crystal  system  functional  result
CH$_2$C(CH$_2$)CO adsorbate on Ru(10-11)  -  rev-vdW-DF2  net charge of the adsorbed species by Bader analysis -1.06 e; work function change upon adsorption at one adsorbate per 0.93 nm² -0.39 eV; highest adsorbate normal-mode frequency (harmonic approximation) 3053 cm⁻¹
BHCl adsorbed on Mo(110)  -  rev-vdW-DF2  net charge of the adsorbed species by Bader analysis -0.73 e; work function change upon adsorption at one adsorbate per 1.12 nm² -0.08 eV; highest adsorbate normal-mode frequency (harmonic approximation) 1979 cm⁻¹
HfCl$_4$ adsorbed on the α-cristobalite SiO$_2$ (101) surface (4.9 single silanols nm⁻²)  adsorbed without dissociation, 0.61/nm²  r2SCAN+rVV10  net charge of the adsorbed species by Bader partitioning -0.05 e; adsorption-induced vacuum level shift 0.42 eV
TeEt2 adsorbed on hydroxylated α-Al2O3(0001), with 15.3 bridging OH per nm²  adsorbed without dissociation, 0.73/nm²  r2SCAN+rVV10  net charge of the adsorbed species by Bader partitioning 0.04 e; adsorption-induced vacuum level shift 0.07 eV